DFT results

Compound & Symmetry & Method & Remark & Result \\
\hline
trigonal Mg$_3$Si$_2$GeAs$_6$ & P31m & MACE-MPA-0 (machine-learned potential) & - & C44 13.03 GPa; Voigt-Reuss-Hill Poisson ratio ν$_{VRH}$ 0.363; longitudinal sound velocity v$_l$ (polycrystalline) 4.150 km s⁻¹; polycrystalline shear wave velocity 1.927 km s⁻¹; Debye characteristic temperature from elastic data 218.9 K \\
tetragonal CuCo$_2$Ni & P4/mmm & EAM (force field) & - & C44 105.3 GPa; Voigt-Reuss-Hill Poisson ratio ν$_{VRH}$ 0.320; longitudinal sound velocity v$_l$ (polycrystalline) 5.412 km s⁻¹; polycrystalline shear wave velocity 2.784 km s⁻¹; Debye characteristic temperature from elastic data 414.5 K \\
tetragonal NaAuSe & P4/nmm & PBEsol & doubtful & C44 11.66 GPa; Voigt-Reuss-Hill Poisson ratio ν$_{VRH}$ 0.359; longitudinal sound velocity v$_l$ (polycrystalline) 2.779 km s⁻¹; polycrystalline shear wave velocity 1.302 km s⁻¹; Debye characteristic temperature from elastic data 158.3 K \\
rhombohedral ZrTa & R-3m & EAM (force field) & - & C44 21.80 GPa; Voigt-Reuss-Hill Poisson ratio ν$_{VRH}$ 0.395; longitudinal sound velocity v$_l$ (polycrystalline) 3.624 km s⁻¹; polycrystalline shear wave velocity 1.508 km s⁻¹; Debye characteristic temperature from elastic data 185.3 K \\
rhombohedral ordered MgS$_{0.5}$Se$_{0.5}$ & R-3m & SevenNet-0 (machine-learned potential) & - & C44 29.21 GPa; Voigt-Reuss-Hill Poisson ratio ν$_{VRH}$ 0.301; longitudinal sound velocity v$_l$ (polycrystalline) 5.693 km s⁻¹; polycrystalline shear wave velocity 3.038 km s⁻¹; Debye characteristic temperature from elastic data 375.9 K \\
trigonal InGaAlAs$_3$ & P3m1 & PET-OMAD-S (machine-learned potential) & - & C44 26.02 GPa \\
rhombohedral Hg$_7$Se$_2$Te$_5$ & R3m & PET-OMat-S (machine-learned potential) & - & C44 12.38 GPa; Voigt-Reuss-Hill Poisson ratio ν$_{VRH}$ 0.317; longitudinal sound velocity v$_l$ (polycrystalline) 2.671 km s⁻¹; polycrystalline shear wave velocity 1.384 km s⁻¹; Debye characteristic temperature from elastic data 140.8 K \\
Co8GeSi7 & R3 & MACE-MPA-0 (machine-learned potential) & - & C44 122.6 GPa \\
trigonal Ag$_8$Cu$_7$Al & P3m1 & EAM (force field) & - & C44 28.01 GPa; Voigt-Reuss-Hill Poisson ratio ν$_{VRH}$ 0.368; longitudinal sound velocity v$_l$ (polycrystalline) 4.096 km s⁻¹; polycrystalline shear wave velocity 1.874 km s⁻¹; Debye characteristic temperature from elastic data 254.2 K \\
Ir4GeSi3 & R3 & MACE-MPA-0 (machine-learned potential) & - & C44 84.49 GPa \\
trigonal Hg$_3$STe$_2$ & P3m1 & PET-OMat-S (machine-learned potential) & - & C44 12.18 GPa; Voigt-Reuss-Hill Poisson ratio ν$_{VRH}$ 0.339; longitudinal sound velocity v$_l$ (polycrystalline) 2.707 km s⁻¹; polycrystalline shear wave velocity 1.335 km s⁻¹; Debye characteristic temperature from elastic data 138.3 K \\
tetragonal Ru$_4$Pt & I4/mmm & PET-OMat-S (machine-learned potential) & - & C44 152.3 GPa; Voigt-Reuss-Hill Poisson ratio ν$_{VRH}$ 0.270; longitudinal sound velocity v$_l$ (polycrystalline) 5.740 km s⁻¹; polycrystalline shear wave velocity 3.220 km s⁻¹; Debye characteristic temperature from elastic data 440.6 K \\